{"formula": "gas-phase DEA reaction SiHClBr + e⁻ → SiHBr + Cl⁻", "xc": "r2SCAN-D4//ωB97X-D3(BJ)", "remark": "not checked against measurements", "thermochemical threshold energy at 0 K [eV]": 0.08}